formula, system, functional, result
clean (110) surface of GaAs, "neutral Te atom on As's site, 1.35 nm² cell", r2SCAN+rVV10, "mean bond distance from Te in the top atomic layer to neighbouring host atoms 2.67 Å; average bond length between Te in the second atomic layer and its host neighbors 2.69 Å; mean Te–host bond length d_avg at a site in the third atomic layer 2.69 Å; mean host–Te bond length, layer 4 2.68 Å; average bond length between a Te atom in the sixth atomic layer and its host neighbors 2.67 Å"
"H-covered Si(001)-2×1, strained by +1.5% in its plane", "neutral Te atom on Si's site, 2.44 nm² cell", r2SCAN+rVV10, "mean bond distance from Te in the top atomic layer to neighbouring host atoms 2.72 Å; average bond length between Te in the second atomic layer and its host neighbors 2.73 Å; mean tellurium–host bond length in the third atomic layer between the dimer rows 2.73 Å; mean nearest-neighbour Te–host distance in the fourth atomic layer, between dimer rows 2.73 Å; mean nearest-neighbour Te–host distance in the fourth atomic layer, below a dimer row 2.62 Å; average bond length between a Te atom in the sixth atomic layer and its host neighbors 2.69 Å"